First-principles data

Q: What does r²SCAN+rVV10 give for C4H6AgN3 (Pna2_1)?
A: The effective mass of electrons along the crystallographic c axis is 0.79 m_e, the electron effective mass along b is 0.93 m_e and the electron effective mass along [100] is 8.8 m_e.

Task: estimate the r2SCAN meta-GGA result for NaCeRhH6 (F-43m).
Answer: real permittivity ε′ at 633 nm 2.0 and imaginary part of the dielectric constant at a wavelength of 633 nm 2.8

Q: What does r2SCAN meta-GGA give for Sc2RhGa5 (I4/mmm)?
A: The width of the hyperbolic region is 0.00 eV and the avg. Im ε_inter for λ from 800 to 2500 nm is 45.

Task: estimate the r2SCAN meta-GGA result for Ag4BrF3 (Cmmm).
Answer: Ag 4d electron count per atom (filled states) 9.9, band center ε_4d − EF of occupied Ag states -2.13 eV, Br 4p electron count per atom (filled states) 5.4, band center ε_4p − EF of occupied Br states -3.68 eV, F 2p electron count per atom (filled states) 5.7 and band center ε_2p − EF of occupied F states -3.99 eV

Task: estimate the r2SCAN meta-GGA result for MgCo2Al9 (P6/mmm).
Answer: volume per atom 16.6 Å³ per atom

Task: estimate the r²SCAN+rVV10 result for CsAuSe2S (C2/c).
Answer: m*_DOS (electrons) 0.50 m_e, conduction band effective density of states Nc at room temperature 8.9e+18 cm⁻³, CB1–CB2 separation 0.41 eV, mh 0.93 m_e, DOS effective mass m*_DOS (holes) 1.4 m_e and effective density of states in the valence band at room temperature 4.1e+19 cm⁻³

Task: estimate the r²SCAN+U+rVV10 result for Rb2KCrI6 (R-3).
Answer: I 5p electron count per atom (filled states) 5.5 and VBM-referenced center of mass of the occupied I 5p partial DOS -1.24 eV

Task: estimate the r2SCAN meta-GGA result for NaMo6Se8 (R-3).
Answer: abs(CQ) for Mo 1.22 MHz and frequency of the uppermost Mo NQR line 0.325 MHz

Q: What does r2SCAN meta-GGA give for Zr3CoGa (C2/m)?
A: The electric field gradient Vzz at Co is 3.43 ×10²¹ V/m², the EFG asymmetry parameter η at the Co site is 0.18, the abs(CQ) for Co is 34.9 MHz, the frequency of the uppermost Co NQR line is 7.44 MHz, the electric field gradient Vzz at Ga is -1.13 ×10²¹ V/m² and the EFG asymmetry parameter η at the Ga site is 0.95.

Task: estimate the HSE06 hybrid DFT result for BaAgScS3 (Pnma).
Answer: calculated bandgap 1.88 eV

Task: estimate the r2SCAN meta-GGA result for Sr2MgPt3Ga4 (P-4m2).
Answer: strontium 4d density of states at the Fermi energy per eV per strontium atom 0.56, platinum 5d density of states at the Fermi energy per eV per platinum atom 0.31, gallium 4s density of states at the Fermi energy per eV per gallium atom 0.054 and gallium 4p density of states at the Fermi energy per eV per gallium atom 0.66

Q: What does r2SCAN meta-GGA give for CaLa2Ag9 (R-3m)?
A: The 450 nm reflectance is 60 %, the 550 nm reflectance is 70 %, the 633 nm reflectance is 72 % and the 650 nm reflectance is 73 %.

Q: What does r2SCAN meta-GGA give for Ni3Zn2 (Fdd2)?
A: The nickel 3d density of states at the Fermi energy per eV per nickel atom is 0.77 and the zinc 3d density of states at the Fermi energy per eV per zinc atom is 0.014.

Q: What does r²SCAN+rVV10 give for HfP2S7 (Fddd)?
A: The cohesive energy including spin-orbit coupling is 4.20 eV atom⁻¹.

Task: estimate the r2SCAN meta-GGA result for SrGaF5 (I4/m).
Answer: shortest Ga–F distance 1.82 angstrom and shortest Sr–F distance 2.37 angstrom

Task: estimate the r2SCAN meta-GGA result for La3In5O12 (Ia-3d).
Answer: shortest In–O distance 2.05 angstrom and shortest La–O distance 2.52 angstrom